Simulation summary

## Sc2CoSnGe (C2/m)
SevenNet-l3i5 (machine-learned potential) results
formation energy: -0.66 eV per atom

## monoclinic Nb3VSe10 (Pm)
rev-vdW-DF2 results
density of states within about 0.4 eV of the Fermi level: 0.271 states/eV per atom

## CO2 (P42/mnm), at 4 GPa
r2SCAN+D3(BJ) results
remark: doubtful: two programs disagree under rev-vdW-DF2
electron effective mass: 0.79 electron masses

## orthorhombic GeSi2O6 (C222), (001)-plane biaxial strain: +1.6%, cell clamped out of plane
rigid-ion Morse (force field) results
energy relative to the unstrained cell: 6.254 meV/atom
mean in-plane stress, positive in tension: 4.099 GPa